DFT results

- a-In–Ga–Zn–O with cation ratio In:Ga:Zn = 2:3:1, O atom (bonded to 2 In and 1 Ga; 3.94 Å from the defect) at interstitial H (charge -1; as H on metal; nearest metals In at 1.9 Å, In at 1.9 Å, In at 2.8 Å, Ga at 3.0 Å and Ga at 3.1 Å): DFT (r2SCAN) (remark: such values missed their lab check; a learned potential made the glass; usually not the lowest form at this charge; includes a lasting rearrangement of the glass) ¹⁷O C_Q 3.70 MHz, asymmetry parameter of the nuclear quadrupole interaction 0.44
- Ga2O3 in the amorphous phase, O atom (bonded to 3 Ga; 2.69 Å from the defect) at interstitial H (charge -1; as H on metal; nearest metals Ga at 1.5 Å, Ga at 2.5 Å, Ga at 2.8 Å, Ga at 3.2 Å and Ga at 3.4 Å): HSE06 on r²SCAN geometries (remark: such values missed their lab check; a learned potential made the glass; usually not the lowest form at this charge) ¹⁷O C_Q 5.51 MHz